Calculated properties

CSSc2 (11-20) surface (P63/mmc, no. 194), slab thickness = 6.8 Å by rev-vdW-DF2 => IP 4.35 eV
ZrTiSnS6 (zirconium titanium tin sulfide), neutral Zr-on-Sn antisite defect in a sheet, periodic cell with 36 atoms by r²SCAN (remark: doubtful) => IP 6.75 eV
Cd4ZnO5 (cadmium zinc oxide) (R3m, no. 160), (11-20) surface, slab thickness = 5.2 Å by HSE06 => IP 6.35 eV
CsKC2 (cesium potassium carbide) (Pnma, no. 62), (0 1 0) surface, slab thickness = 14.6 Å by HSE06 => IP 4.10 eV
AuAlS2 (gold aluminum sulfide) (P42/m, no. 84), (1 0 1) surface, slab thickness = 8.3 Å by r²SCAN => IP 6.47 eV
MgPb4Se5 (magnesium lead selenide) (C2/m, no. 12), (1 0 0) surface, slab thickness = 6.1 Å by HISS+SOC => IP 5.13 eV
MgTe (magnesium telluride), (010) thin film, ca. 14 Å thick by PBEsol => IP 5.79 eV
LiAuH2 (R-3m), (11-20) surface, 4.7 Å film by optB86b-vdW => IP 5.31 eV
BeHg5Te6 (beryllium mercury telluride) (Cm, no. 8), (0 1 0) surface, slab thickness = 20.2 Å by LDA => IP 5.02 eV
GaIn2P2Sb (0 1 0) surface (Cm, no. 8), slab thickness = 6.3 Å by PBEsol => IP 4.96 eV
Rb2CuCl2Br2 (Cmce), (001) surface, 10.7 Å film by PBEsol => IP 5.84 eV
Hf3PtS8 (hafnium platinum sulfide), neutral Pt-on-Hf antisite defect (site 1 of 2) in a sheet, periodic cell with 36 atoms by PBEsol => IP 6.12 eV